1. Co$_4$CuNi (space group P3m1, #156), (11$\bar{2}$0)-oriented surface, 7.4 Å film: r²SCAN surface formation energy 2.42 J m⁻²
2. Nb2Ru3Al (space group P4/mmm), (110) surface, 8.8 Å film: r²SCAN+D3(BJ)+SOC surface formation energy 2.61 J m⁻²